First-principles data

H3CO–Si(O)–Si–OCH3 dimers was studied in VASP (PBE, initial state), where its left-atom Si 2p core level shift equals 0.67 eV. the H2N–Si(NH)–CH2–Si–F dimer under +0.5% strain was studied in r²SCAN ΔSCF with a full core hole, where its left-atom Si 2p core level shift equals 1.12 eV and its 2p core-level shift (CLS) of the right-hand silicon atom equals 1.46 eV. Within Quantum ESPRESSO (PBE, equivalent core), the Si–CH2–Si dimer capped with HO on the left and H on the right and strained by −1% is found to have a left-atom Si 2p core level shift of 1.15 eV and a 2p core-level shift (CLS) of the right-hand silicon atom of 0.70 eV. Within r²SCAN ΔSCF with a full core hole, H–Si(O)(O)–CH2–Si–H dimers is found to have a left-atom Si 2p core level shift of 2.61 eV and a 2p core-level shift (CLS) of the right-hand silicon atom of 0.70 eV. a −1% strained surface of H2N–Si–O–Si(O)–OH dimers was studied in Quantum ESPRESSO (PBE, equivalent core), where its left-atom Si 2p core level shift equals 1.58 eV and its 2p core-level shift (CLS) of the right-hand silicon atom equals 2.38 eV. the Si–NH–Si(NH) dimer capped with H2N– (left) and –F (right) at a strain of +0.5% was studied in r²SCAN ΔSCF with a full core hole, where its left-atom Si 2p core level shift equals 1.24 eV and its 2p core-level shift (CLS) of the right-hand silicon atom equals 1.97 eV. Within Quantum ESPRESSO (PBE, equivalent core), the H3C–Si(μ-NH)Si–CH3 dimer structure strained by +1% is found to have a left-atom Si 2p core level shift of 0.92 eV and a 2p core-level shift (CLS) of the right-hand silicon atom of 0.92 eV. the Si–CH2–Si dimer capped with H2N on the left and H on the right and strained by +1.5% was studied in Quantum ESPRESSO (PBE, equivalent core), where its left-atom Si 2p core level shift equals 0.92 eV and its 2p core-level shift (CLS) of the right-hand silicon atom equals 0.57 eV.